Compound & Symmetry & Case & Method & Remark & Result & experimental value \\
\hline
Ti4Pd3Si4 & Pm & - & r2SCAN & - & ρ 6.06 g/cm^3; energy relative to competing phases 151 meV/atom; crystal binding energy relative to isolated atoms 5.22 eV/atom; DOS at E_F 0.38 per eV per atom & - \\
KCd(NO2)3 & R3 & - & r2SCAN & - & ρ 3.20 g/cm^3; energy relative to competing phases 112 meV/atom; crystal binding energy relative to isolated atoms 3.73 eV/atom & - \\
BaCuCl & P4/nmm & - & r2SCAN & without LO-TO splitting & highest optical phonon frequency at Γ 202 cm⁻¹ & - \\
Na2NiF5 & P4/m & - & r²SCAN+U & - & modulus of rigidity 13 GPa; elastic modulus (E) 34 GPa & - \\
CsKO & C2/m & - & r2SCAN & - & effective hole mass m_h* along the direction of largest mass 21.72 m_0; separation ΔE between the top valence band and the next lower band at the hole band edge 0.15 eV; smallest splitting between the lowest and next conduction bands near the conduction band minimum 1.85 eV; smallest energy separation to the next band among states near the valence band maximum 0.01 eV; energy of the lowest opposite-spin conduction state above the conduction band minimum 0.00 eV; energy separation between the VBM and the opposite-spin valence band edge 0.00 eV & - \\
ZnIn2S4 & P3m1 & - & r²SCAN+rVV10 & - & DOS effective mass of electrons m_de 0.17 m_0; m*_e along the lightest axis 0.16 m_0; electron effective mass in the heaviest direction 0.19 m_0; interband spacing to the next-higher band at the electron band edge 1.56 eV; DOS effective mass m_d* for holes 2.38 m_0; effective hole mass m_h* along the direction of smallest mass 0.54 m_0 & - \\
NaBaTeF & P4/nmm & - & r2SCAN & - & static dielectric constant κ 10.4 & - \\
BaPb2AuO6 & Cmmm & - & PBEsol & - & calculated energy gap 0.00 eV & - \\
Cs2Ag3BH4 & P3 & - & r²SCAN+rVV10, from the optical spectrum & - & Drude plasma frequency 4.17 eV & - \\
CaGaSn & P63/mmc & wavelength: 300, thickness: 10 & PBEsol & - & minimum ħω_p over polarizations 1.88 eV; 300 nm reflectivity 59 %; −ε_1/ε_2 at 300 nm 0.66; CIE 1976 lightness (L*) 83; colour coordinate a* 0.00; b* value 2 & - \\
Sr4OI3Br3 & P63mc & - & r2SCAN & - & e_33,max 0.19 C/m2; maximum longitudinal piezoelectric strain coefficient 5.5 pC/N; maximum piezoelectric voltage constant g_33 64.7 mV m/N; highest piezoelectric charge constant in shear 12.7 pC/N; piezoelectric d coefficient for hydrostatic loading 3.1 pC/N; maximum electromechanical coupling coefficient k_t² 0.9 % & - \\
LiTl2 & I4/mmm & - & r2SCAN & - & ρ 9.52 g/cm^3; energy relative to competing phases 26 meV/atom; crystal binding energy relative to isolated atoms 2.05 eV/atom; DOS at E_F 0.34 per eV per atom & - \\
ScCu2Si2 & I4/mmm & - & r2SCAN & - & total magnetic moment per atom 0.00 Bohr magnetons per atom & - \\
rhombohedral BaTiO3 & R3m & - & DD-r²SCANH with spin-orbit coupling & - & calculated energy gap 4.31 eV & BaTiO3 (P4mm): band gap 3.05 eV (approximate value) \\
LuBeF5 & Pnma & - & HSE06 & - & calculated min. direct gap 9.73 eV & - \\
K2ZnPF & P63/mmc & - & r²SCAN+rVV10 with independent particles and HSE06's gap, where absorption reaches 1 per μm & - & photon energy at α = 1 × 10⁴ cm⁻¹ 2.13 eV & - \\
K2Pt(CN)4 & P21/c & - & HSE06 & - & calculated energy gap 5.14 eV & - \\
IrPtGa2 & P21 & - & the learned potential PET-MAD, at its own relaxed structure and not DFT's & - & volume V after geometry optimisation with a machine-learned force field 14.64 Å^3/atom; formation energy ΔE_f with structures relaxed and evaluated by a machine-learned interatomic potential -0.551 eV/atom; MLIP energy above competing phases (MLIP-relaxed structures) 32 meV/atom & - \\
Li2NiSi & F-43m & - & PBEsol & - & ρ(300 K) 7.4 μΩ cm & - \\
Sr2Ti2O5 & P4/mmm & - & PBEsol & - & total magnetic moment per atom 0.00 Bohr magnetons per atom & - \\
BeP2O6 & C2221 & - & r²SCAN+rVV10 & - & calculated min. direct gap 6.81 eV & - \\
Ga3O3(PO4) & R3m & - & r2SCAN & - & ρ 4.81 g/cm^3; energy relative to competing phases -2 meV/atom; crystal binding energy relative to isolated atoms 5.10 eV/atom & density 4.843 g/cm³ (trigonal, calculated from X-ray cell) \\
CsCl-type HfRh & - & - & r2SCAN & - & avg. imaginary dielectric constant from band-to-band transitions (800–2500 nm) 14.1; ⟨σ_abs⟩/V over the 700–1350 nm band for a small sphere in H₂O 5.7 μm² per μm³; ⟨σ_abs⟩/V over the 400–700 nm band for a small sphere in H₂O 22.1 μm² per μm³ & - \\
CdPdF4 & I4/mcm & - & r2SCAN & - & pressure coefficient dν/dP of the highest optical mode at Γ 5.70 cm⁻¹ per GPa; mode Grüneisen parameter γ_i for the highest zone-centre optical mode 1.12; dω/dP of the highest Raman-active mode 5.70 cm⁻¹ per GPa; lowest Grüneisen coefficient of Brillouin-zone-centre vibrations with frequencies exceeding 50 cm⁻¹ 0.15; bulk modulus B under hydrostatic conditions 102 GPa; highest Γ-point phonon frequency without LO–TO splitting 518 cm⁻¹ & - \\
beta-Ga2Se3 & Cc & - & optB86b-vdW & - & enthalpy of formation -0.56 eV/atom & Ga2Se3 (phase not stated): formation enthalpy -406 kJ/mol (298 K, emf cell) \\
SnBrF & Pnma & gap: HSE06 & the Bethe-Salpeter equation (on r²SCAN's bands, from HSE06's gap) & - & first optically allowed excitonic transition energy (using the HSE06 bandgap) 3.41 eV & - \\
Na3TbCl6 & R-3 & - & r2SCAN & - & modulus of rigidity 9.9 GPa; elastic modulus (E) 24.9 GPa & - \\
fluorite-type RaF2 & - & - & HSE06 & - & calculated energy gap 7.90 eV & - \\
BaSrB4C4 & I422 & - & r2SCAN & - & calculated energy gap 0.34 eV & - \\
Sr2PbLaI3 & P4/mmm & - & r²SCAN+rVV10 & - & enthalpy of formation -1.45 eV/atom & - \\
Na2Cu2MgTe3 & P63mc & - & HSE06 & - & calculated energy gap 1.72 eV & - \\
WRe & Pm-3m & - & r2SCAN & - & enthalpy of formation 0.06 eV/atom & - \\